First-principles data

## rock-salt YAs [Fm-3m]
r2SCAN meta-GGA results
superconducting temperature at other mu star (0.10): 0.00 K
superconducting temperature at other mu star (0.16): 0.00 K

## Sc<sub>5</sub>Ge<sub>3</sub> [P6<sub>3</sub>/mcm]
r2SCAN meta-GGA results
superconducting temperature at other mu star (0.10): 0.00 K
superconducting temperature at other mu star (0.16): 0.00 K

## HfTi2N3 [Immm]
r2SCAN meta-GGA results
superconducting temperature at other mu star (0.10): 14 K
superconducting temperature at other mu star (0.16): 8.4 K

## Sc<sub>4</sub>SeS<sub>3</sub> [Cmmm]
r2SCAN meta-GGA results
superconducting temperature at other mu star (0.10): 3.0 K
superconducting temperature at other mu star (0.16): 1.0 K

## MgTa<sub>3</sub>Ru<sub>4</sub> [I4/mmm]
PBEsol+SOC results
superconducting temperature at other mu star (0.10): 0.85 K
superconducting temperature at other mu star (0.16): 0.12 K

## TaW [P2<sub>1</sub>/m]
r2SCAN meta-GGA results
superconducting temperature at other mu star (0.10): 0.96 K
superconducting temperature at other mu star (0.16): 0.17 K

## BaAuGe3 [I4mm]
PBEsol+SOC results
superconducting temperature at other mu star (0.10): 0.28 K
superconducting temperature at other mu star (0.16): 0.00 K

## Ca<sub>2</sub>NiPt<sub>2</sub> [Immm]
PBEsol+SOC results
superconducting temperature at other mu star (0.10): 0.00 K
superconducting temperature at other mu star (0.16): 0.00 K